Within r2SCAN+D4, W<sub>2</sub>Si<sub>3</sub>As<sub>3</sub>SeS<sub>3</sub> (#174) (temperature: 300) is found to have an isotopically pure average lattice thermal conductivity at 300 K (r2SCAN, BTE) of 58.84 W/m-K, a 4-phonon to total scattering rate ratio for heat-carrying modes (phonon BTE, r2SCAN, 300 K) of 6.7 % and a phonon MFP at 50% of cumulative κ<sub>L</sub> at 300 K from the Boltzmann transport equation with r2SCAN of 251.5 nm.
Within r2SCAN+rVV10, La2SF4 (R-3m) is found to have a formation energy per atom of -4.1 eV atom⁻¹.
Within r2SCAN meta-GGA, Ta<sub>9</sub>W (#65) is found to have a G of 66 GPa and a Young's modulus of 180 GPa.
ZrTi (Amm2) was studied in r2SCAN meta-GGA, where its rms group velocity of electrons at the Fermi energy equals 2.27 10⁵ m/s, its plasma frequency ω<sub>p</sub> along a equals 2.47 eV, its plasma frequency ω<sub>p</sub> along b equals 2.08 eV and its unscreened plasma frequency along c equals 2.38 eV.
The (10-14) face of MoBO3 (R-3c) was studied in r2SCAN meta-GGA, where its surface energy per unit area equals 1.2 J/m2.
an Y<sub>8</sub>P<sub>6</sub>N(100) slab (#225) was studied in r2SCAN meta-GGA, where its surface energy per unit area equals 0.8 J/m2.
Within HSE06 hybrid DFT, LuInS2 (R-3m) is found to have a calculated electronic band gap of 1.2 eV.
Within HSE06 hybrid DFT, KInSb<sub>3</sub>P (#62) is found to have a calculated direct gap E<sub>g</sub>^dir of 0.16 eV.